- (103)-oriented Al3Pd2Ti surface (P4/mmm): the study of adsorption in HSE06+D4 (starting from r²SCAN's structures) chlorine adsorption energy E_ads at the HSE06-D4 level -2.38 eV